Computed values

Calculations on Ga substituting for B in B₂BaPt₈Sr (#191) (substitution level 1/6) with r²SCAN yield a ΔE_sub of 0.46 eV.
With r²SCAN, we obtain for Ta substituting for In in zinc-blende InSb (substitution level 1/16) (remark: doubtful) a ΔE_sub of 2.48 eV.
Calculations on Cs substituting for K in I₅KNa₄ (#71) (substitution level 1/5) with PBEsol yield a ΔE_sub of 0.20 eV.
Calculations on P substituting for O (site 4 of 4) in InLa₃O₆ (#36) (substitution level 1/24) with r²SCAN yield a ΔE_sub of 5.56 eV.
Calculations on Re substituting for Mn in GaGeMn (#129) (substitution level 1/8) with AM05 (remark: doubtful: it includes the strain energy of another functional's geometry) yield a ΔE_sub of -0.07 eV.
Calculations on Na substituting for Li in InLiO₈W₂ (#15) (substitution level 1/4) with HSE06 (remark: doubtful: it includes the strain energy of another functional's geometry) yield a ΔE_sub of 0.40 eV.
Calculations on Zn substituting for Cu in FePt6Cu (P4/mmm) (1 in 4) with PBEsol yield a ΔE_sub of -0.90 eV.
With r²SCAN, we obtain for Al substituting for Si in RuSi₂Ta₂ (#12) (substitution level 1/12) a ΔE_sub of 0.80 eV.
With PET-OMat-S (machine-learned potential), we obtain for Hf substituting for Zr in C₃N₃Nb₂Zr₄ (#12) (substitution level 1/12) a ΔE_sub of -0.12 eV.
Calculations on In substituting for Ge (site 1 of 2) in GePd₂ (#157) (substitution level 1/9) with TM (remark: doubtful: it includes the strain energy of another functional's geometry) yield a ΔE_sub of 1.24 eV.
With r²SCAN, we obtain for Cu substituting for Ni in MgNi₂P₂ (#139) (substitution level 1/10) a ΔE_sub of 0.88 eV.
With OFR2, we obtain for Ir substituting for Ti (12-fold site) in Se₄Ti₅ (#87) (substitution level 1/15) (remark: doubtful: it includes the strain energy of another functional's geometry) a ΔE_sub of 0.72 eV.
With vdW-DF, we obtain for Bi substituting for Se in 1T-Se₂Sn (#164) (substitution level 1/18) (remark: doubtful: it includes the strain energy of another functional's geometry) a ΔE_sub of 1.43 eV.
Calculations on Te substituting for Se (site 2 of 3) in Ba₂GeSe₄ (#11) (substitution level 1/16) with MACE-MPA-0 (machine-learned potential) yield a ΔE_sub of 0.48 eV.
With SG4, we obtain for Au substituting for Rh in V4Rh4Co (I4/mmm) (1 in 12) (remark: doubtful: it includes the strain energy of another functional's geometry) a ΔE_sub of 1.03 eV.
With r²SCAN+rVV10, we obtain for Zr substituting for Ti (next to 6 Al and 6 Ti) in AlTi (#51) (substitution level 1/16) a ΔE_sub of 0.30 eV.
Calculations on Ge substituting for Si in ScSi₄TiZr₄ (#83) (substitution level 1/16) with HSE06 yield a ΔE_sub of 0.11 eV.
Calculations on Al substituting for Zn (site 5 of 6) in SeTe₇Zn₈ (#25) (substitution level 1/16) with PET-OMat-S (machine-learned potential) yield a ΔE_sub of 0.50 eV.
Calculations on Al substituting for Zn (site 4 of 4) in HgTe₃Zn₂ (#6) (substitution level 1/8) with r²SCAN+rVV10 (remark: doubtful) yield a ΔE_sub of 0.99 eV.
Calculations on Be substituting for Ni in L12 MnNi₃ (#221) (substitution level 1/24) with r²SCAN yield a ΔE_sub of -0.06 eV.
With HSE06, we obtain for Ge substituting for Sn in In₂Rh₂Sn (#127) (substitution level 1/6) a ΔE_sub of 0.23 eV.
Calculations on S substituting for As (site 1 of 3) in In3Ga2AlAs6 (P1) (1 in 18) with PBEsol (remark: doubtful) yield a ΔE_sub of -0.09 eV.
Calculations on Tl substituting for Cd in alpha-CdP₂ (substitution level 1/8) with LDA (remark: doubtful: it includes the strain energy of another functional's geometry) yield a ΔE_sub of 1.28 eV.
Calculations on C substituting for N (site 1 of 6) in AlInN₆Sc₄ (#25) (substitution level 1/24) with HSE06 yield a ΔE_sub of 3.94 eV.